At the rev-vdW-DF2 level, an ordered monolayer of the phosphonic acid C6H6F9O3P (R-PO(OH)2 → RPO3H* + ½ H2, R = 1H,1H,2H,2H-perfluorohexyl) on pristine TiN(100) (grafting density 3.74 molecules/nm², 2 per simulation cell) (remark: not checked against measurements) shows a reaction energy per molecule (from the uncoated surface and the gas, negative if favourable) of -3.50 eV, a reaction energy per area (from the uncoated surface and the gas, negative if favourable) of -13.1 eV/nm² and a work function of the uncoated surface of 3.19 eV.
According to r2SCAN+rVV10 on rev-vdW-DF2 geometries, an ordered monolayer of the phosphonic acid C18H39O3P (R-PO(OH)2 → RPO3H* + ½ H2, R = octadecyl) on unpassivated θ-TaN(0001), Ta-terminated (grafting density 3.36 molecules/nm², 1 per simulation cell) (remark: not checked against measurements; the uncoated surface has a lower, rebuilt form; a packing that reacted further is lower, so the layer may not last) has a reaction energy per molecule (from the uncoated surface and the gas, negative if favourable) of -4.49 eV.
At the BEEF-vdW on rev-vdW-DF2 geometries level, an ordered monolayer of the carboxylic acid C13H10O2 (R-COOH → RCOO* + ½ H2, R = biphenyl-4-yl) on bare Ag(111) surface (grafting density 3.47 molecules/nm², 1 per simulation cell) (remark: not checked against measurements) shows a reaction energy per molecule (from the uncoated surface and the gas, negative if favourable) of -0.47 eV and a work function of the uncoated surface of 4.63 eV.
According to optB88-vdW on rev-vdW-DF2 geometries, an ordered monolayer of the alcohol C4H10O (R-OH → RO* + H*, R = butyl, H* on a surface anion) on pristine RuO₂(110) (grafting density 3.4 molecules/nm², 2 per simulation cell) (remark: not checked against measurements; r2SCAN+rVV10's magnetism here may be an artefact; without spin, though the layer may be magnetic) has a reaction energy per molecule (from the uncoated surface and the gas, negative if favourable) of -2.13 eV.
According to BEEF-vdW on rev-vdW-DF2 geometries, an ordered monolayer of the carboxylic acid C7H6O2 (R-COOH → RCOO* + ½ H2, R = phenyl) on bare Cu(110) (3.72 molecules per nm², 1 per cell) (remark: not checked against measurements; a thicker slab binds a little more weakly) has a reaction energy per molecule (from the uncoated surface and the gas, negative if favourable) of -1.17 eV.
According to optB88-vdW on rev-vdW-DF2 geometries, an ordered monolayer of the alkene C10H20 (Si-H* + R-CH=CH2 → Si-CH2CH2R*, R = octyl) on Si(110), with one H on each top Si atom (3.19 molecules per nm², 2 per cell) (remark: not checked against measurements) has a reaction energy per molecule (from the uncoated surface and the gas, negative if favourable) of -2.18 eV.
At the BEEF-vdW on rev-vdW-DF2 geometries level, an ordered monolayer of the carboxylic acid C7H5F9O2 (R-COOH → RCOO* + ½ H2, R = 1H,1H,2H,2H-perfluorohexyl) on bare Mo(110) surface (grafting density 2.86 molecules/nm², 1 per simulation cell) (remark: not checked against measurements; a carboxylate has bent over, and binds through its carbon too) shows a reaction energy per molecule (from the uncoated surface and the gas, negative if favourable) of -2.21 eV.
According to BEEF-vdW on rev-vdW-DF2 geometries, an ordered monolayer of the phosphonic acid C4H11O3P (R-PO(OH)2 → RPO3* + H2, R = butyl) on pristine NiAl(110) (grafting density 4.33 molecules/nm², 1 per simulation cell) (remark: not checked against measurements) has a reaction energy per molecule (from the uncoated surface and the gas, negative if favourable) of -2.05 eV and a work function of the uncoated surface of 4.93 eV.
According to rev-vdW-DF2, an ordered monolayer of the silanetriol C12H28O3Si (O-H* + R-Si(OH)3 → O-Si(OH)2R* + H2O, R = dodecyl) on hydroxylated monoclinic HfO₂(001) surface carrying 7.6 bridging OH per nm² (grafting density 3.79 molecules/nm², 1 per simulation cell) (remark: not checked against measurements; the silanes aren't cross-linked) has a reaction energy per molecule (from the uncoated surface and the gas, negative if favourable) of -2.05 eV and a reaction energy per area (from the uncoated surface and the gas, negative if favourable) of -7.8 eV/nm².
According to BEEF-vdW on rev-vdW-DF2 geometries, an ordered monolayer of the thiol C18H38S (R-SH → RS* + ½ H2, R = octadecyl) on pristine ZrN(100) (grafting density 3.18 molecules/nm², 1 per simulation cell) (remark: not checked against measurements) has a reaction energy per molecule (from the uncoated surface and the gas, negative if favourable) of -2.71 eV and a work function of the uncoated surface of 2.71 eV.
At the r2SCAN+rVV10 on rev-vdW-DF2 geometries level, an ordered monolayer of the sulfonic acid C12H26O3S (R-SO3H → RSO3* + H*, R = dodecyl, H* on a surface anion) on uncovered (110) surface of SnO₂ with the rutile structure (grafting density 2.33 molecules/nm², 1 per simulation cell) (remark: not checked against measurements; sensitive to the slab's thickness) shows a reaction energy per molecule (from the uncoated surface and the gas, negative if favourable) of -4.26 eV.
According to r2SCAN+rVV10 on rev-vdW-DF2 geometries, an ordered monolayer of the phosphonic acid C2H7O3P (R-PO(OH)2 → RPO3H* + H*, R = ethyl, H* on a surface anion) on bare wurtzite ZnO(101̄0) (grafting density 3.98 molecules/nm², 2 per simulation cell) (remark: not checked against measurements; a proton has passed between the heads, so the equation gives their average form) has a reaction energy per molecule (from the uncoated surface and the gas, negative if favourable) of -3.28 eV.
According to optB88-vdW on rev-vdW-DF2 geometries, an ordered monolayer of the amine C18H39N (R-NH2 → RNH2*, R = octadecyl) on uncovered (110) surface of TiO₂ with the rutile structure (grafting density 3.49 molecules/nm², 2 per simulation cell) (remark: not checked against measurements; sensitive to the slab's thickness) has a reaction energy per molecule (from the uncoated surface and the gas, negative if favourable) of -3.35 eV.
According to optB88-vdW on rev-vdW-DF2 geometries, an ordered monolayer of the amine C12H27N (R-NH2 → RNH2*, R = dodecyl) on bare Pd(111) surface (grafting density 4.36 molecules/nm², 2 per simulation cell) (remark: not checked against measurements; r2SCAN+rVV10's magnetism here may be an artefact) has a reaction energy per molecule (from the uncoated surface and the gas, negative if favourable) of -2.21 eV.
At the optB88-vdW on rev-vdW-DF2 geometries level, an ordered monolayer of the sulfonic acid C18H38O3S (R-SO3H → RSO3* + ½ H2, R = octadecyl) on bare W(110) surface (grafting density 4.04 molecules/nm², 2 per simulation cell) (remark: not checked against measurements) shows a reaction energy per molecule (from the uncoated surface and the gas, negative if favourable) of -4.53 eV.
At the rev-vdW-DF2 level, an ordered monolayer of the alkyne C12H5F17 (R-C≡CH → RCC* + ½ H2, R = 1H,1H,2H,2H-perfluorodecyl) on bare Ir(111) surface (grafting density 3.14 molecules/nm², 2 per simulation cell) (remark: not checked against measurements; a thicker slab probably binds a little more strongly) shows a reaction energy per molecule (from the uncoated surface and the gas, negative if favourable) of -2.45 eV and a reaction energy per area (from the uncoated surface and the gas, negative if favourable) of -7.7 eV/nm².